DFT results

| Compound | Space group | Theory | Remark | Energy of mixing from In2GaAlO6 and Lu2GaAlO6 in the Cm structure [meV/atom] |
|---|---|---|---|---|
| LuInGaAlO6 | Cm | GGA-PBE | doubtful: the cell and its end members may not have kept one structure | -5.029 |